Calculations on FePd2Cu (space group P4/mmm) (-1.5% uniaxial strain along [001]) with MACE-MPA-0 (machine-learned potential) yield a volume per atom of 13.9 A^3/atom. With HSE06, we obtain for AlNiCu4 (space group P4/mmm) a volume per atom of 12.1 A^3/atom. With LDA, we obtain for Sn2Si7C (space group R3m) (+0.75% biaxial strain in the (0001) plane) a volume per atom of 20.0 A^3/atom. Calculations on Rb2ZnBr4 (space group I4/mmm) with HSE06 yield a density of 3.830 g/cm3, a nearest-neighbor distance averaged over all atoms of 2.861 Å, a unit cell dimension a of 5.369 Å, a lattice parameter c of 16.72 Å and an average first-shell bond length around the Br site of 2.643 Å. With PBEsol, we obtain for NaAuBaSe2 (space group P2/c) a low-frequency dielectric constant of 11.5. With r²SCAN, we obtain for antiperovskite Ca3SnO (space group Pm-3m) (-1.5% uniaxial strain along [111]) (remark: doubtful) a lowest zone-center optical phonon frequency (negative if imaginary) of 96.57 1/cm. With r²SCAN, we obtain for LaAgZnGa2 (space group I-4m2) a density of 7.383 g/cm3, a nearest-neighbor distance averaged over all atoms of 2.702 Å, a unit cell dimension a of 4.370 Å, a lattice parameter c of 10.64 Å and an average of the 4 shortest interatomic distances from the Ag site of 2.604 Å. Calculations on Pb4S2SeTe (space group R3m) with r²SCAN (remark: doubtful: it includes the strain energy of another functional's geometry) yield a formation energy per atom of -0.61 eV/atom. Calculations on TaNi2Cu (space group I4/mmm) with HSE06 yield a near-Fermi-level density of states (DOS, window half-width ≈ 0.2 eV) of 0.364 states/eV per atom and a mean Fermi speed of 2.566 10⁵ m/s. With r²SCAN+rVV10, we obtain for Pb2GaNbO6 (space group P4/mmm) a direction-averaged hole mass mh (harmonic mean) of 0.495 m_e. With PBEsol, we obtain for Zr5Al (space group Cmmm) a θD from the mean sound velocity of 285.5 K. Calculations on SiGe3 (space group R3m) (-3% biaxial strain in the (0001) plane) with r²SCAN+rVV10 yield a calculated E_gap of 0.37 eV.